Simulation summary

According to r2SCAN meta-GGA, Mg₂Ni₂Si₃ in C2/m, No. 12 (under uniaxial strain of +1% in the [100] direction) has a density of electronic states g(E) within roughly 0.2 eV on either side of the Fermi level of 0.281 states/eV per atom, an E_strained − E_unstrained of 0.748 meV/atom and a stress along the uniaxial loading direction (positive for tension) of 1.790 GPa. At the r2SCAN meta-GGA level, Mg₃YTe₄ in Cmmm, No. 65 (+2% isotropic strain within the (001) plane) shows a density of electronic states g(E) within roughly 0.2 eV on either side of the Fermi level of 0.362 states/eV per atom, an E_strained − E_unstrained of 6.207 meV/atom and an average in-plane stress (tensile positive) of 1.793 GPa. At the rVV10 level, NiPtSi₂ in Pmc2₁, No. 26 shows a density of electronic states g(E) within roughly 0.2 eV on either side of the Fermi level of 0.263 states/eV per atom. At the SCAN+rVV10 level, TiGe₂ in I4/mmm, No. 139 shows a density of electronic states g(E) within roughly 0.2 eV on either side of the Fermi level of 0.860 states/eV per atom and a mean magnitude of the group velocity on the Fermi surface of 4.531 10⁵ m/s. At the r2SCAN meta-GGA level, MoCuAl2 in P4/mmm (+2.4% biaxial strain in the (100) plane, other dimensions held) shows a density of electronic states g(E) within roughly 0.2 eV on either side of the Fermi level of 0.677 states/eV per atom, a mean magnitude of the group velocity on the Fermi surface of 3.197 10⁵ m/s, an E_strained − E_unstrained of 16.37 meV/atom and an average in-plane stress (tensile positive) of 7.523 GPa. At the TASK level, LiUFe₄As₄ in Cmmm, No. 65 (remark: doubtful) shows a density of electronic states g(E) within roughly 0.2 eV on either side of the Fermi level of 0.654 states/eV per atom, a spin polarization near E_F of -54.01 % and a largest on-site spin moment of 2.519 μB. At the HSE06 hybrid DFT level, Nb6FeSb2 in P-62m (on the lattice of Nb6FeBi2) shows a density of electronic states g(E) within roughly 0.2 eV on either side of the Fermi level of 0.526 states/eV per atom. At the DFT (PBEsol) level, IrSi₂ in Fm3̄m, No. 225 (using the CoSi₂ cell parameters) shows a density of electronic states g(E) within roughly 0.2 eV on either side of the Fermi level of 0.242 states/eV per atom and a mean magnitude of the group velocity on the Fermi surface of 10.76 10⁵ m/s. According to r2SCAN+rVV10, Ni₂PtAl₃ in Cmmm, No. 65 (using the Ru₂PtAl₃ cell parameters) has a density of electronic states g(E) within roughly 0.2 eV on either side of the Fermi level of 0.402 states/eV per atom. According to r2SCAN meta-GGA, A15 Mo3Pt in Pm-3n (at 10 GPa) has a density of electronic states g(E) within roughly 0.2 eV on either side of the Fermi level of 0.969 states/eV per atom. According to DFT (PBEsol), InAl₂N₂As in P3m1, No. 156 (using the InAl₂N₂P cell parameters) has a density of electronic states g(E) within roughly 0.2 eV on either side of the Fermi level of 0.140 states/eV per atom. According to WC, WCrPd₄ in P4/mmm, No. 123 (using the WMoPd₄ cell parameters) has a density of electronic states g(E) within roughly 0.2 eV on either side of the Fermi level of 0.998 states/eV per atom. According to DFT (PBEsol), NbZnGa in P6₃/mmc, No. 194 has a density of electronic states g(E) within roughly 0.2 eV on either side of the Fermi level of 0.818 states/eV per atom. According to DFT-LDA, Fe₂Co₃MnNi₂ in Cmmm, No. 65 (remark: not the ground state; doubtful) has a density of electronic states g(E) within roughly 0.2 eV on either side of the Fermi level of 0.885 states/eV per atom, a spin polarization near E_F of -17.98 %, a shear modulus (VRH average) of 143.8 GPa, a Young's modulus (Voigt–Reuss–Hill average) of 360.9 GPa, a largest on-site spin moment of 2.141 μB and a MAE per atom (> 0 for easy axis) of 0.046 meV/atom. At the GAM level, PbSrCrSnO₆ in F4̄3m, No. 216 (using the BaSrCrSnO₆ cell parameters) (remark: doubtful: the average over energy may be far from the value at the Fermi level itself, and can even change the other way) shows a density of electronic states g(E) within roughly 0.2 eV on either side of the Fermi level of 0.463 states/eV per atom. At the rMGGAC level, 2H-NbS₂ (under uniaxial strain of -2% in the [112̄0] direction) shows a density of electronic states g(E) within roughly 0.2 eV on either side of the Fermi level of 0.861 states/eV per atom. According to mBEEF, Nb6AlGa in Pm-3 has a density of electronic states g(E) within roughly 0.2 eV on either side of the Fermi level of 1.284 states/eV per atom. At the TASK level, a sheet of TiSnTeS3 (on the lattice of ZrSnTeS3) shows a density of electronic states g(E) within roughly 0.2 eV on either side of the Fermi level of 0.187 states/eV per atom. At the r2SCAN meta-GGA level, Zr₂IrCo₃Si₄ in P4̄m2, No. 115 shows a density of electronic states g(E) within roughly 0.2 eV on either side of the Fermi level of 0.472 states/eV per atom. At the DFT (PBEsol) level, Mg₆Rh₂Pt in P3̄m1, No. 164 ((0001) in-plane biaxial strain of +2%, no out-of-plane cell relaxation) shows a density of electronic states g(E) within roughly 0.2 eV on either side of the Fermi level of 0.315 states/eV per atom, an E_strained − E_unstrained of 8.643 meV/atom and an average in-plane stress (tensile positive) of 4.086 GPa. According to r2SCAN+D3(BJ), La4RhAg3 in Pmm2 (-1.5% biaxial strain in the (100) plane) has a density of electronic states g(E) within roughly 0.2 eV on either side of the Fermi level of 0.832 states/eV per atom, an E_strained − E_unstrained of 2.905 meV/atom and an average in-plane stress (tensile positive) of -1.111 GPa. According to HSE06 hybrid DFT, AgCo₄Ni₃ in P3m1, No. 156 (remark: doubtful: the cell isn't fully relaxed) has a density of electronic states g(E) within roughly 0.2 eV on either side of the Fermi level of 0.317 states/eV per atom, a spin polarization near E_F of -28.74 % and a largest on-site spin moment of 2.210 μB. According to DFT (PBEsol), ordered CoGe₀.₄Si₀.₆ in P2/m, No. 10 has a density of electronic states g(E) within roughly 0.2 eV on either side of the Fermi level of 0.587 states/eV per atom, a spin polarization near E_F of -13.20 % and a largest on-site spin moment of 0.467 μB. At the DFT (PBEsol) level, VTiSi₄ in F222, No. 22 shows a density of electronic states g(E) within roughly 0.2 eV on either side of the Fermi level of 0.333 states/eV per atom.